First-principles data

[r2SCAN+rVV10] bare C54-TiSi2(001), surface Ti atom (bonded to 8 Si, and to I and Hf of the adsorbate; level with the adsorbate-free surface's top heavy atom; one of 2 alike) beside intact adsorbed HfI4, coverage 0.64 per nm² (remark: the thin slab distorts; the surface is metastable, as it has a lower form): min. Ti-Si bond distance = 2.58 Å, d_max(Ti–Si) = 2.88 Å, titanium–iodine bond distance to the adsorbate = 2.84 Å, titanium–hafnium bond distance to the adsorbate = 3.23 Å
[binary-encounter-Bethe (BEB) theory on Hartree-Fock orbitals with an ωB97M-V threshold] gaseous MoF5Cl, name: chloropentafluoromolybdenum (remark: not checked against measurements; Hartree-Fock's electronic state may differ from DFT's): total electron-impact ionization cross section at 200 eV = 9.43 Å², total electron-impact ionization cross section at 500 eV = 6.22 Å², total electron-impact ionization cross section at 1000 eV = 3.96 Å²
[RPBE//r2SCAN+rVV10] O-precovered Ru(0001) (θ = 0.25 ML, hcp hollows, 2×2 structure), (dimethylamino)trimethylsilane adsorbed, A = 1.01 nm² per cell (remark: not checked against measurements): adsorption energy for molecular (undissociated) adsorption, negative if favorable = 0.75 eV
[r2SCAN on r2SCAN+rVV10 geometries] a-Si4O5N2, one H2 molecule (remark: not checked against measurements; a learned potential made the glass): solution energy E_sol at the lowest-energy site (gas-phase reference, negative = bound, median over 5 simulation cells) = -0.03 eV
[LAK on r2SCAN geometries] amorphous In-Zn oxide (In:Zn = 1:5), O atom (neighbours Zn at 1.92 Å (which has 4 O), Zn at 1.98 Å (4 O), In at 2.06 Å (5 O); 2.48 Å from the defect) at interstitial H (charge 0; as H on metal; nearest metals Zn at 1.7 Å, Zn at 1.7 Å, Zn at 2.4 Å, Zn at 2.5 Å and Zn at 2.9 Å) (remark: a learned potential made the glass; the structure isn't a minimum in HSE06; this form is never the stable one in HSE06): atomic s spin population ρ_s in the PAW sphere = 0.004 electrons, p component of the local spin magnetization in the PAW sphere = 0.114 electrons
[ωB97M-V without VV10//ωB97X-D3(BJ)] gaseous SiCl2(CO), name: carbonyldichlorosilicon (remark: not checked against measurements): orientationally averaged static electronic polarizability = 10.8 Å3
[r2SCAN] ordered Hf0.5Zr0.5O2 in Pc, #7, Ag substituting for Hf, ordered alloy, lowest-energy configuration for each charge state (remark: not checked against measurements): transition level ε(2-/3-) measured from the VBM = 2.23 eV, pressure coefficient of the (-2/-3) transition level relative to the valence band maximum = 40 meV/GPa, pressure derivative of the (-2/-3) level depth below the conduction-band minimum = -27 meV/GPa
[optB88-vdW//rev-vdW-DF2] CH2CCH2 adsorbed on Ir(211) (remark: the same calculation in rev-vdW-DF2 missed its lab check on binding energies): adsorption free energy in the harmonic approximation at 200 °C and 10 Pa = -1.51 eV, adsorption free energy in the harmonic approximation at 300 °C and 10 Pa = -1.23 eV, adsorption free energy in the harmonic approximation at 400 °C and 10 Pa = -0.96 eV
[LDA] perovskite SrTiO3 with 1 Al_Ti and 1 Ta_Ti substitutions in 4 formula units, lowest-energy configuration found, zero stress, space group P4/m, pseudocubic axes with a ≤ b ≤ c (remark: the same calculation in PBEsol on the r2SCAN+rVV10 structure missed its lab check): aa component of the electronic dielectric tensor = 5.29, high-frequency relative permittivity ε_∞ in the b direction = 5.29, optical-frequency dielectric constant for E ∥ c = 5.43
[scalar-relativistic MP2] an isolated pair of neutral Cl and K atoms, lowest electronic state found, relative to the separate atoms (remark: not checked against measurements): potential energy of interaction with the atoms 0.15 Å apart = 11263.2 eV, potential energy of interaction with the atoms 0.2 Å apart = 6467.9 eV, potential energy of interaction with the atoms 0.25 Å apart = 4125.1 eV, potential energy of interaction with the atoms 0.3 Å apart = 2844.4 eV, potential energy of interaction with the atoms 0.35 Å apart = 1961.5 eV, potential energy of interaction with the atoms 0.4 Å apart = 1390.8 eV
[HSE06 ΔSCF on r2SCAN geometries] wurtzite GaN, complex formed by P substituting for N and F substituting for N, charge +2, atom: F with 4 Ga at 2.17 to 2.24 Å, part of the defect (remark: such values missed their lab check, which had only other elements): F 1s core-level binding energy shift relative to substitutional F on the N site in charge state +2 = -0.11 eV
[optB88-vdW//rev-vdW-DF2] reaction HCOOH* → HCO* + OH* on Mo(110) precovered with 1.7 PhEt per nm², 1.75 nm² cell, PhEt: ethylbenzene (remark: not checked against measurements; the search may have missed a lower arrangement of the layer): ΔE of reaction with adsorbates at infinite separation = -1.31 eV
[r2SCAN] NbN in P-6m2, Co migration by the vacancy mechanism, on Nb's site, paired with a vacancy of Nb: Bader charge on Co at the saddle point = 0.57 e, μ(Co) at the transition state = 1.48 μB, relaxation volume ΔV_rel at the transition state = -4.6 Å3, d_min(Co-N) at the TS = 2.18 Å, d_min(Co-Nb) at the TS = 2.66 Å
[r2SCAN] N_O defect in a-In-Ga-Zn-O with a cation ratio of In:Ga:Zn = 3:1:1, O site with d(O–Zn) = 1.91 Å and d(O–In) = 2.02, 2.03 Å in the defect-free cell, ε_F at CBM, μ = ½E(N2) and ½E(O2) (remark: a learned potential made the glass; not checked against measurements, and a related check on crystals missed; a single hole may be bound too weakly; one site in one model): formation energy in charge state 0 = 4.67 eV
[RPBE] RuSi in Pm-3m, #221, off-center O_Ru (remark: not checked against measurements): formation energy above that of the most favorable O site, at the Ru-rich extreme where the formation energy of a native defect falls to zero = 0.00 eV, formation energy above that of the most favorable O site, at the Si-rich extreme where the formation energy of a native defect falls to zero = 0.00 eV, formation energy relative to the most stable O site, at the midpoint of the chemical potential range = 0.00 eV
[r2SCAN+rVV10] wurtzite Al0.67Sc0.33N with In on 12.5% of the cation sites, stress-free, one quasi-random Al26Sc16In6N48 cell: average AIM (Bader) charge of Al = 2.49 e, average AIM (Bader) charge of Sc = 1.89 e, average AIM (Bader) charge of In = 1.53 e, average AIM (Bader) charge of N = -2.17 e
[transition-state theory on optB88-vdW//r2SCAN+rVV10] amorphous Si3N4 with 4.3 NH2 and 4.3 NH per nm², carrying the product of Ru(chd)(CO)3 → Ru(chd)(CO)2* + CO, reaction Ru(chd)(CO)2* + H2 → Ru(chd)(CO)2(H2) (which leaves the surface), 1.16 nm² supercell, gas pressure 10 Pa (remark: not checked against measurements; its edge-sharing tetrahedra may be unusually reactive; one patch of a glass that a learned potential made; the slab has a lower form): Arrhenius activation energy at 250 °C, relative to the adsorbed state = 0.84 eV, log10 of the first-order rate constant for reaction of the adsorbed species, in s⁻¹, at 250 °C = 4.4, common logarithm of the rate coefficient for the reverse process (per second) at 250 °C = 9.5, Arrhenius activation energy for product desorption into the gas phase at 250 °C = 0.67 eV, log10 of the first-order rate constant for desorption of the gaseous product in s⁻¹ at 250 °C = 11.2, log10 of the reaction probability at 250 °C = -7.6
[PBEsol] tetragonal (P42/nmc) ZrO2 with Sc on 9.38% of the cation sites and V on 9.38% of the cation sites, stress-free, one quasi-random Zr26Sc3V3O64 cell (remark: not checked against measurements): shortest lattice parameter of the pseudocubic cell = 5.039 Å, median of the three pseudocubic lattice parameters = 5.082 Å, longest edge of the pseudocubic cell = 5.184 Å
[PBE0-D3(BJ)//ωB97X-D3(BJ)] gas-phase dissociative electron attachment e⁻ + SnMe3(Me-amd) → SnMe2(Me-amd) + CH3⁻, Me-amd: N,N'-dimethylacetamidinato (remark: not checked against measurements): thermochemical reaction threshold ΔE(0 K) = 2.85 eV
[PBEsol] rock-salt MgO with 8 Sr for Mg in 16 formula units, one quasi-random cell, stress-free, space group P1 (remark: not checked against measurements): calculated VBM–CBM gap = 2.75 eV
[r2SCAN+rVV10] As-doped 2H-MoSe2 (P63/mmc) with 2.08% of Se sites substituted (6.7×10²⁰ cm⁻³), bulk layered crystal, periodic array of neutral dopants, at the undoped r2SCAN+rVV10 lattice, site symmetry 3m (remark: not checked against measurements): mean As nearest-neighbour bond length = 2.534 Å, As off-centering distance = 0.02 Å, average distance from the original host atom to its nearest neighbors before substitution = 2.530 Å
[PBEsol] wurtzite AlN with Gd on 8.33% of the cation sites, (0001) film at +2% biaxial strain, one quasi-random Al44Gd4N48 cell (remark: the same calculation in HSE06 missed its lab check; 4f levels left out): calculated VBM–CBM gap (counting any defect levels) = 3.26 eV
[scalar-relativistic PBE0] two-atom system of uncharged Pd and Re in free space, lowest-lying state found, central collision (b = 0), energy in the centre-of-mass frame (remark: not checked against measurements): distance of closest approach r_0 at E = 300 eV = 0.957 Å, distance of closest approach r_0 at E = 1000 eV = 0.729 Å, distance of closest approach r_0 at E = 3000 eV = 0.536 Å
[r2SCAN] platinum-electrode MIM stack, Pt(111)/a-ZrO2/Pt(111), at interface 1 (remark: one small model of the interface; the same calculation in HSE06 failed its lab check on electron barriers): hole barrier height from the Fermi level to the oxide VBM = 1.58 eV